According to RPBE on rescaled r2SCAN geometries, a free-standing 3.07 nm thick (111) film of Al3Sc (Pm-3m) (13 atomic layers, with 3.5 F atoms/nm² adsorbed in an ordered layer on the top face, 300 K, current along [1-21]) (remark: not checked against measurements) has a Sharvin conductance per unit width of 13.8 G₀/nm, a conductance per unit cross-section in the ballistic limit of 0.346 ×10¹⁵ S/m², a ballistic conductance per unit area normalised by its bulk value of 0.621, a (σ/τ)/(σ/τ)_bulk at equal constant τ of 0.403 and a ballistic conductance relative to the clean film along the same crystal direction of 0.946.